Computed values

Calculations on NiTa3W2 (Cm) with HSE06 hybrid DFT yield a formation energy of 0.2 eV per atom.

Calculations on AlCu4Ni2 (R3m) with DFT (PBEsol) yield a formation energy of 0.0 eV per atom.

With DFT (PBEsol), we obtain for GeMn6N2Zn (P4/mmm) a formation energy of -0.4 eV per atom.

Calculations on Cu4La3Sn4 (I-43m) with DFT-LDA (remark: doubtful: it includes the strain energy of another functional's geometry) yield a formation energy of -0.4 eV per atom.